Task: estimate the r2SCAN result for tetragonal Zr4O5N2 (I4cm).
Answer: hydrostatic pressure coefficient of the energy gap 3.3 meV/GPa, calculated band gap volume deformation potential -0.76 eV, calculated derivative of the smallest direct gap with respect to ln V -0.78 eV and bulk modulus B 228 GPa